crystal, symmetry, system, theory, remark, result
CuBSSe, Cc, -, DFT (r2SCAN), -, calculated band gap 1.65 eV
SrInP, P3m1, "V_P^{0} center, 27-atom cell, from the pure elements", DFT (PBEsol), doubtful, formation energy 2.28 eV
AlB2-type YSi2, -, -, DFT (r2SCAN), -, density of states within about 0.4 eV of the Fermi level 0.508 states/eV per atom
Mn6SiGeC2, I-42m, -, DFT (PBEsol), doubtful, calculated band gap 0.00 eV
LuScO3, Pnma, "(100) surface, 8.4 Å film", SevenNet-l3i5 (machine-learned potential), -, surface energy 1.24 J/m²
CdZn2S3, R3m, "V_S^{0} center (next to 1 Cd and 3 Zn), 24-atom cell", M06, -, calculated widest gap near the Fermi level 2.603 eV; calculated gap between filled and empty levels 2.603 eV
YTi2Ga2(100), I4/mmm, 4.0 Å film, DFT (LDA), -, work function 3.86 eV
Y5Ag2In, I4/mcm, "V_Y^{0} center (14-fold site), 32-atom cell, from the pure elements", DFT (PBEsol), -, formation energy 1.67 eV
Sr2PdAg(110), Fm-3m, 7.9 Å film, DFT (r2SCAN), -, surface energy 0.59 J/m²
YSc5Ga6O18, P3, -, MACE-MPA-0 (machine-learned potential), -, bulk modulus 164 GPa
CrRh2Te4(110), C2/m, 7.5 Å film, HISS, -, largest spin moment on one atom 3.723 μB
La2RhPdGe4(110), Amm2, 6.2 Å film, optB88-vdW, doubtful: it includes the strain energy of another functional's geometry, surface energy 1.18 J/m²
SrSnS2(010), P21/m, 6.2 Å film, DFT (r2SCAN), -, ionization energy 4.49 eV
RbTiSe2(001), C2/c, 11.0 Å film, r2SCAN+rVV10, -, ionization energy 4.17 eV
LaIrZn, Imma, -, HSE12s, -, density of states within about 0.4 eV of the Fermi level 0.529 states/eV per atom
TaNb4Si3, C2/c, "neutral Nb-on-Ta antisite, 32-atom cell, from the pure elements", vdW-DF-cx, doubtful: it includes the strain energy of another functional's geometry, formation energy -0.10 eV
Ca2Zn2In, P4/mbm, "O_i^{0} center, 30-atom cell, from the pure elements", hybrid DFT (HSE06), doubtful: it includes the strain energy of another functional's geometry, formation energy -3.30 eV
Ti6CN2(001), P42/mnm, 4.6 Å film, mBEEF, -, density of states within about 0.2 eV of the Fermi level 1.035 states/eV per atom
Rh3Bi2Se2, C2/m, -, rMGGAC, -, density of states within about 0.4 eV of the Fermi level 0.463 states/eV per atom
MnNi6Al, P4/mmm, -, MGGAC, -, density of states within about 0.4 eV of the Fermi level 0.548 states/eV per atom; spin polarisation near the Fermi level -33.52 %; largest spin moment on one atom 3.689 μB
Mg5Zr4, I4/mmm, -, hybrid DFT (HSE06), -, density of states within about 0.4 eV of the Fermi level 0.552 states/eV per atom; shear modulus (Hill average) 36.85 GPa; Young's modulus (Hill average) 92.04 GPa; elastic constant C11 116.7 GPa; elastic constant C12 9.72 GPa; elastic constant C13 53.92 GPa
Ba2GeTe5, Cm, "V_Te^{0} center (site 3 of 4), 32-atom cell", DFT (r2SCAN), -, density of states within about 0.4 eV of the Fermi level 0.112 states/eV per atom
Pt3AuZn2(110), P4/mmm, 8.0 Å film, hybrid DFT (HSE06), -, work function 4.99 eV
Pt4NiAg, P4/mmm, "(110) surface, 5.8 Å film", hybrid DFT (HSE06), doubtful: it includes the strain energy of another functional's geometry, surface energy 1.83 J/m²
Mg2Y3Au3Zn, Cm, "V_Au^{0} center (next to 2 Mg, 6 Y and 1 Zn), 27-atom cell, from the pure elements", r2SCAN-L, doubtful: it includes the strain energy of another functional's geometry, formation energy 2.46 eV
KNa2NiO2, I4/mmm, "Fe_Ni center, 1 in 5", DFT (PBEsol), -, spin polarisation near the Fermi level -97.62 %; net spin moment of the cell 7 μB; largest spin moment on one atom 2.493 μB
La5Ru2Zn, Fmmm, "neutral N interstitial, 32-atom cell, from the pure elements", r2SCAN+D3(BJ), -, formation energy -1.72 eV
wolframite-type ScTaO4, P2/c, -, TASK, -, onset of strong absorption (10 per μm) 5.534 eV; reflectance at 589 nm 12.50 %; refractive index at 589 nm 2.094; extinction coefficient at 589 nm 0.000; refractive index at 193 nm 2.867; extinction coefficient at 193 nm 1.105
AlY, Pm-3m, "(110) surface, 10.1 Å film", DFT (LDA), -, work function 3.49 eV
SrPdMnGe2, I-4m2, -, hybrid DFT (HSE06), -, magnetic moment 0.75 μB per atom
Pb8SeSTe6, P-1, -, DFT (PBEsol), -, formation energy -0.40 eV per atom
Si2GeO6, Cm, -, hybrid DFT (HSE06), doubtful: it includes the strain energy of another functional's geometry, energy of mixing from GeO2 and SiO2 in the C2/m structure 25.76 meV/atom